Simulation summary

| Compound | Space group | Theory | Result |
|---|---|---|---|
| Ir1 Ti4 Zn1 | C2/m | r²SCAN | shortest Ti–Ir distance 2.68 Å; shortest Ti–Zn distance 2.71 Å |
| In1 La4 Te3 | I4/mmm | r2SCAN+rVV10 | shortest La–In distance 3.23 Å; shortest La–Te distance 3.24 Å |
| Th(C₂O₄)₂·4H₂O | C2/c | r2SCAN+rVV10 | shortest H–O distance 0.97 Å; shortest C–O distance 1.24 Å; shortest Th–O distance 2.43 Å |
| Np1 O3 Tl1 | P4/mbm | r2SCAN+U | shortest Np–O distance 2.01 Å; shortest Tl–O distance 3.07 Å |